EAM (force field) gives a (0 0 1)-oriented surface of Co$_2$Cu$_2$Al (I4/mmm) (14.6 Å film) a surface energy per unit area of 1.57 J m⁻². GGA-PBE gives a (0 1 0)-oriented surface of MgZn$_2$O$_3$ (Imm2) (14.5 Å film) (remark: doubtful: it includes the strain energy of another functional's geometry) a surface energy per unit area of 0.98 J m⁻². GGA-PBE predicts that a (1 1 0)-oriented surface of Li$_2$GaPTe (P4/mmm) (7.6 Å film) (remark: doubtful: it includes the strain energy of another functional's geometry) has a surface energy per unit area of 0.36 J m⁻². Experimentally, Ag (Fm-3m) has a mean surface energy of 1.12 J/m² (solid at melting point). SCC-DFTB (tight binding) gives a (0 0 1)-oriented surface of Ag (8.1 Å film) a surface energy per unit area of 1.19 J m⁻². GGA-PBE gives a (11$\bar{2}$0)-oriented surface of PdTeSe (P3m1) (9.9 Å film) a surface energy per unit area of 0.53 J m⁻². PW91 predicts that a (1 1 0)-oriented surface of Ni$_2$GeSi (Pmm2) (9.0 Å film) (remark: doubtful: it includes the strain energy of another functional's geometry) has a surface energy per unit area of 0.65 J m⁻². Experiment gives Au (Fm-3m) a mean surface energy of 1.41 J/m² (at melting point, in vacuum, zero creep). LDA gives the (001) surface of Au (Fm-3m) (6.1 Å film) (remark: doubtful: it includes the strain energy of another functional's geometry) a surface energy per unit area of 1.40 J m⁻². WC gives the (0001) surface of Pt2Ni (P-3m1) (12.9 Å film) (remark: doubtful: it includes the strain energy of another functional's geometry) a surface energy per unit area of 1.59 J m⁻². GGA-PBEsol gives a (1 0 0)-oriented surface of Nb$_2$CO$_2$Se (P2$_1$) (5.4 Å film) a surface energy per unit area of 0.82 J m⁻². MACE-MPA-0+D3(BJ) (machine-learned potential) predicts that a (1 1 0)-oriented surface of half-Heusler ScAuSn (F$\bar{4}$3m) (9.2 Å film) has a surface energy per unit area of 1.47 J m⁻². MACE-MPA-0+D3(BJ) (machine-learned potential) predicts that a (0 1 0)-oriented surface of BiSbO$_4$ (Cmmm) (7.4 Å film) has a surface energy per unit area of 0.53 J m⁻². PBE+D3(BJ) predicts that a (0 1 0)-oriented surface of Cd$_2$SnO$_4$ (Pbam) (14.9 Å film) (remark: doubtful: it includes the strain energy of another functional's geometry) has a surface energy per unit area of 1.18 J m⁻². PBE+D4 gives a (11$\bar{2}$0)-oriented surface of InN (3.5 Å film) (remark: doubtful: it includes the strain energy of another functional's geometry) a surface energy per unit area of 1.49 J m⁻². PET-OMat-S (machine-learned potential) gives a (1 1 0)-oriented surface of Fe$_2$CoNi (P4/mmm) (4.0 Å film) (remark: doubtful: the cells may differ in a second way, such as a distortion that only some of them made, so their differences needn't come from the stated change) a surface energy per unit area of 1.97 J m⁻². r²SCAN+SOC gives the (001) surface of W2C (Pbcn) (5.2 Å film) (remark: doubtful: it includes the strain energy of another functional's geometry) a surface energy per unit area of 3.18 J m⁻². GGA-PBE predicts that the (11-20) surface of Cu2InAlSe4 (P-3m1) (7.9 Å film) has a surface energy per unit area of 0.03 J m⁻². SCAN gives a (1 1 0)-oriented surface of Mg$_2$Si (Fm$\bar{3}$m) (4.5 Å film) (remark: doubtful: it includes the strain energy of another functional's geometry) a surface energy per unit area of 0.83 J m⁻². optB88-vdW predicts that a (0 1 0)-oriented surface of GaAl$_4$As$_5$ (Cm) (4.0 Å film) (remark: doubtful: it includes the strain energy of another functional's geometry) has a surface energy per unit area of 0.71 J m⁻². GGA-PBEsol gives a (0 1 0)-oriented surface of W$_2$GeSi$_3$ (Amm2) (6.9 Å film) a surface energy per unit area of 2.35 J m⁻². LDA predicts that the (110) surface of rock-salt CaSe (Fm-3m) (12.5 Å film) has a surface energy per unit area of 1.01 J m⁻². GGA-PBEsol gives a (0001)-oriented surface of In$_3$Sr (P6$_3$/mmc) (7.5 Å film) a surface energy per unit area of 0.59 J m⁻². PBE+D2 gives a (0 1 0)-oriented surface of CdV$_2$O$_6$ (C2/m) (5.4 Å film) (remark: doubtful: it includes the strain energy of another functional's geometry) a surface energy per unit area of 0.47 J m⁻². PET-OMat-S+D3(BJ) (machine-learned potential) predicts that a (1 1 0)-oriented surface of Ag$_4$WO$_4$ (I4/mmm) (9.9 Å film) has a surface energy per unit area of 0.72 J m⁻². GGA-PBEsol predicts that the (111) surface of L12 TiNi3 (Pm-3m) (8.2 Å film) has a surface energy per unit area of 2.43 J m⁻².